Calculations on the reaction O-H* + Ru(C6H6)(chd) → O-Ru(chd)(C6H6·H)* (Ru(C6H6)(chd) = (benzene)(1,3-cyclohexadiene)ruthenium) on amorphous Al2O3 with 7.2 OH per nm² (1.11 nm² cell, gas at 10 Pa) with transition-state theory on rev-vdW-DF2//r²SCAN+rVV10 (remark: this method missed its lab check on sticking probabilities; a lower path may exist; includes a surface proton's move; one patch of a glass that a learned potential made; the product can fall back, so it assumes a further step that takes 1 s; the slab has a lower form; with estimated vibrations) yield a log10 of the net rate per site in s⁻¹ at 150 °C, for this reaction in the absence of competing ones of -17.5, a log10 of the net rate per site in s⁻¹ at 250 °C, for this reaction in the absence of competing ones of -16.9, a log10 of the net rate per site in s⁻¹ at 350 °C, for this reaction in the absence of competing ones of -16.7 and a log10 of the net rate per site in s⁻¹ at 450 °C, for this reaction in the absence of competing ones of -16.4.
With r²SCAN-D4//ωB97X-D3(BJ), we obtain for dissociative electron capture by gaseous TeHBr to give TeBr + H⁻ (remark: not checked against measurements) a thermochemical threshold at 0 K of 1.81 eV.
With rev-vdW-DF2//r²SCAN+rVV10, we obtain for the etch step CH3Cl(g) → CH3 (on 1 Ge) + Cl (on 1 Ge) (CH3Cl breaking its C-Cl bond) on bare Ge(100), with buckled dimers (p(2×2)) (1.28 nm² cell) (remark: not checked against measurements) a pre-reaction adsorption energy, negative for a bound state of -0.43 eV and an energy change from the separated reactants to the product of -2.00 eV.
With r²SCAN+rVV10, we obtain for Ag substitutional at the Sn site of freestanding single-layer 1T-SnS2 (remark: such values missed their lab check) a trap level Et − Ev (-/0) of 1.27 eV, a trap depth Ec − Et (-/0) of 0.69 eV, a vacuum-referenced (0/-1) charge transition level of -5.85 eV, a trap level Et − Ev (2-/-) of 2.42 eV, a trap depth Ec − Et (2-/-) of -0.47 eV and a vacuum-referenced (-1/-2) charge transition level of -4.69 eV.
Calculations on gas-phase negative ion formation via e⁻ + WO2F → WOF⁻ + O with B2GP-PLYP-D3(BJ)//ωB97X-D3(BJ) (remark: not checked against measurements; a ground state's spin is unsure) yield a thermochemical threshold at 0 K of 5.52 eV.
With r²SCAN, we obtain for the O–C complex (O_i–C_i) in 4H-SiC (4H polytype, charge 0, C1 symmetry, local vibrational mode: the 6th highest of 6, in a phonon gap) (remark: its lab check passed, but had no case like this) a harmonic frequency ω of 650 cm^-1 and a harmonic vibrational frequency with silicon-30 substituted for silicon-28 at a site 1.72 Å from the defect's carbon atom of 646 cm^-1.
Calculations on the reaction Hhfac → hfac* + H* (by O-H scission; Hhfac = hexafluoroacetylacetone (enol)) on bare Mo(110) slab (1.12 nm² of surface per supercell) with r²SCAN+rVV10 (remark: this method missed its lab check on barriers; a lower path may exist) yield a surface reaction barrier starting from the adsorbed state of 0.96 eV and a transition-state energy relative to the separated reactants of -2.69 eV.
Calculations on polar orthorhombic HfO2 (space group Pca2_1) with 6.25% of the cations replaced by Lu and 6.25% by Ta (unstressed, one Hf28Lu2Ta2O64 SQS, uniform polarization inversion, polar → tetragonal → reversed polar) with r²SCAN+rVV10 (remark: this method missed its lab check; real films switch at far lower fields) yield an Ec (intrinsic, max. path slope, forward) of 20.7 MV/cm and a theoretical intrinsic coercivity from the steepest slope of the polarization-reversal path, backward of 17.8 MV/cm.
With ωB97M-V//ωB97X-D3(BJ), we obtain for the gas-phase dissociation GaMe(SH) → Ga(SH) + CH3 (remark: not checked against measurements) a BDE at 0 K of 1.12 eV.
Calculations on the reactant adduct in the vapor-phase protolysis step MoOF4 + CH3OH → MoO(CH3O)F3 + HF (spin multiplicity 1) with ωB97M-V//ωB97X-D3(BJ) (remark: not checked against measurements) yield a relative enthalpy at 298 K (vs. separated reactants) of -76.9 kJ/mol.
Calculations on gaseous BCl2(NMe2)⁺ (doublet, cation of: dichloro(dimethylamino)borane) with ωB97X-D3(BJ) yield a distance from central B to ligand Cl of 1.709 Å, a B–N separation of 1.519 Å, a θ_Cl-B-Cl of 126 ° and a Cl–B–N angle of 117 °.
Calculations on the gas-phase reaction ScCl2(OSiMe3) → ScCl2 + OSiMe3 with ωB97M(2)//PBE0-D3(BJ) (remark: not checked against measurements) yield a DH_298 (bond dissociation enthalpy) of 564.8 kJ/mol.
With r²SCAN-D4//ωB97X-D3(BJ), we obtain for the homogeneous gas-phase silylation step TiBr4 + SiH4 → Ti(SiH3)Br3 + HBr (remark: not checked against measurements) a ΔHr(T = 298 K) of 174.0 kJ/mol.
With r²SCAN, we obtain for interstitial Ru in amorphous Zr2Al2O7 (net charge -1, mean of per-cell minimum-energy sites) (remark: a learned potential made the glass) a Bader charge of Ru of -0.24 e and a total spin moment of the cell of 1 μ_B.
Calculations on the reaction Hf(MeCp)2Me(OMe) → C14H19HfO* + H* (by C-H scission; Hf(MeCp)2Me(OMe) = methoxo(methyl)bis(methylcyclopentadienyl)hafnium) at a full inhibitor layer of butanal (bound by butanal → C4H7O* + ½ H2; 3.8 per nm²), less one molecule per cell, on bare Ru(0001) (1.57 nm² cell) with optB88-vdW//r²SCAN+rVV10 (remark: not checked against measurements) yield a transition-state energy relative to the separated reactants of -0.11 eV, a surface reaction barrier starting from the adsorbed state of 1.16 eV, a shift of the transition-state energy by the inhibitor, inhibited less uninhibited surface, each at its best site of 1.47 eV and a reaction energy from the separated reactants to the adsorbed products of -0.67 eV.
Calculations on a Ga dangling bond (back-bonds to two As and one O) near Al2O3 on In0.5Ga0.5As(001) with a cation-terminated surface (0.5 Å into the In0.5Ga0.5As from interface 2, the lower cation-terminated (001) face of In0.5Ga0.5As against Al2O3, total charge +1, reaction: Ga-H → bare Ga + H in a nearby bond) with r²SCAN + harmonic transition-state theory (remark: one path at one site in one model; the bonds that change differ from those named; the products have a lower arrangement; only H's modes are counted, with one too many at the saddle; no tunnelling; not checked against measurements) yield a hydrogen-to-deuterium isotope effect on the backward reaction rate at 125 °C of 1.0 and a hydrogen-to-deuterium isotope effect on the backward reaction rate at 400 °C of 1.0.